Compound & Symmetry & System & Theory & Result \\
\hline
CrCa2SbO6 & C2/m & - & PET-OMat-S (machine-learned potential) & shear modulus (Hill average) 79.48 GPa; Young's modulus (Hill average) 203.4 GPa; Poisson's ratio (Hill average) 0.280; longitudinal speed of sound in a polycrystal 7.334 km/s; transverse speed of sound in a polycrystal 4.057 km/s; elastic Debye temperature 587.3 K \\
CuRhHfSi2 & F222 & - & r²SCAN & lattice constant a 5.298 Å; lattice constant b 5.297 Å; lattice constant c 10.34 Å; density 9.184 g/cm³; mean distance to the nearest neighbour 2.436 Å; mean distance from Hf to its 16 nearest neighbours 3.038 Å \\
Al6Zn2Ni & P-62m & - & r2SCAN+rVV10 & volume 14.8 Å³ per atom \\
RhKCs2F6 & Fm-3m & - & HSE & calculated band gap 4.43 eV \\
C9Si & R3m & - & PET-OMat-S (machine-learned potential) & bulk modulus 344 GPa \\
InSc2YN4 & Pmm2 & ε_biax = +2% in the (010) plane & r²SCAN & longest distance from Sc to its first shell of neighbours 2.337 Å; strain normal to the (010) plane -1.325 % \\
ZrSSe & P3m1 & ε_biax = +3% in the (0001) plane & HSE06+D3(BJ) & calculated smallest direct gap 1.915 eV \\
Li4K4Te3Se & Pm & - & r²SCAN & density 3.216 g/cm³; mean distance to the nearest neighbour 2.994 Å; lattice constant a 8.270 Å; lattice constant b 4.855 Å; lattice constant c 8.308 Å; β of the conventional cell 90.91 ° \\
CoZn3Te4 & P-42m & - & HISS & calculated band gap 2.73 eV \\
TaRh2Ni & P4/mmm & - & HSE & density of states within about 0.2 eV of the Fermi level 0.695 states/eV per atom; mean Fermi velocity 3.310 10⁵ m/s \\
AlMg2Zn3Y3La3 & Imm2 & - & r2SCAN+SOC & energy of formation -0.26 eV per atom \\
Al2BAs3 & I-4m2 & -0.75% biaxial strain in the (001) plane & GGA-PBEsol & volume 19.5 Å³ per atom \\